{"formula": "Hf3ZrS7Se", "sg": "P3m1", "case": "neutral S vacancy (site 3 of 7), 36-atom cell, from the pure elements", "xc": "SevenNet-0+D3(BJ) (machine-learned potential)", "defect formation energy [eV]": 3.01}
{"formula": "AlRu₂W", "sg": "Fm3̄m, #225", "xc": "DFT (PBEsol)", "mean atomic volume [Å^3/atom]": 14.0}